Calculated properties

r2SCAN meta-GGA gives an added hydrogen atom in amorphous Ta₄N (averaged over structural models, ZPE neglected) (remark: not checked against measurements; a learned potential made the glass) a solution energy E_s per dissolved atom at the energetically preferred site, from H₂ gas of -0.56 eV.
r2SCAN meta-GGA gives an added argon atom in amorphous WN (in one cell, at the most stable site, with nearby atoms W 2.54, N 2.59, N 2.62, N 2.64, N 2.68, W 2.90, W 2.92, W 3.15, W 3.19 Å away, without zero-point energy) (remark: not checked against measurements; a most stable site has a host atom moved to another place, and a lower one may have been missed; a learned potential made the glass) an insertion energy at the most favourable site per atom, with respect to Ar gas of 4.65 eV.
RPBE on rescaled r2SCAN geometries predicts that an added boron atom in amorphous Ti₆₀Ni₄₀ (in one cell, at the most stable site, with nearby atoms Ni 2.17, Ti 2.33, Ti 2.34, Ti 2.38, Ti 2.43, Ti 2.43, Ti 2.43, Ti 2.47, Ti 2.97 Å away, without zero-point energy) (remark: not checked against measurements; a site's energy may be too low, if the glass itself settled; a most stable site has a host atom moved to another place, and a lower one may have been missed; a learned potential made the glass) has a solution energy per atom at the lowest-energy site, referenced to α-rhombohedral B of -1.17 eV.
RPBE on rescaled r2SCAN geometries gives an extra O atom in amorphous Hf41Si11N48 (mean over cells, without zero-point energy) (remark: not checked against measurements; a most stable site has a host atom moved to another place, and a lower one may have been missed; a learned potential made the glass) a dissolution energy per atom from gaseous triplet O₂ at the most stable site of -4.53 eV.
PBEsol on rescaled r2SCAN geometries gives an added fluorine atom in amorphous Ti₄₂C₁₇N₄₁ (averaged over structural models, ZPE neglected) (remark: not checked against measurements; a site's energy may be too low, if the glass itself settled; a cell of the glass isn't fully settled; a most stable site has a host atom moved to another place, and a lower one may have been missed; the glass itself settled at a site, which makes this unsure; a learned potential made the glass) a solution energy E_s per dissolved atom at the energetically preferred site, from F₂ gas of -4.30 eV.
r2SCAN meta-GGA gives an extra C atom in amorphous W2C (in one cell, at the most stable site, with nearby atoms W 2.05, W 2.06, W 2.08, W 2.08, W 2.10 Å away, without zero-point energy) (remark: not checked against measurements; a learned potential made the glass) a solution energy per atom at the lowest-energy site, referenced to diamond of -0.31 eV.
PBEsol on rescaled r2SCAN geometries gives an added fluorine atom in amorphous W₃₆Si₁₄N₅₀ (in one cell, at the most stable site, with nearby atoms Si 1.64, W 2.22, N 2.58 Å away, without zero-point energy) (remark: not checked against measurements; the glass itself settled at a site, which makes this unsure; a most stable site has a host atom moved to another place, and a lower one may have been missed; a learned potential made the glass) a solution energy E_s per dissolved atom at the energetically preferred site, from F₂ gas of -3.80 eV.
RPBE on rescaled r2SCAN geometries predicts that an added nitrogen atom in amorphous W₆₄B₂₀N₁₆ (one amorphous cell, energetically most favourable site, W 2.07 Å, W 2.08 Å, W 2.13 Å, W 2.25 Å, W 2.32 Å nearby, zero-point energy excluded) (remark: not checked against measurements; a cell of the glass isn't fully settled; a most stable site has a host atom moved to another place, and a lower one may have been missed; a learned potential made the glass) has a solution energy E_s per dissolved atom at the energetically preferred site, from N₂ gas of -0.63 eV.